According to r²SCAN+rVV10, C$_5$H$_{14}$Cl$_4$N$_3$Sb in #2 has a pressure coefficient of the band gap dE_g/dP of -111 meV/GPa, a calculated band-gap deformation potential dE_g/d ln V of 1.32 eV, a calculated a$_V$ (lowest direct gap) of 1.01 eV and a bulk modulus under hydrostatic loading of 11.9 GPa.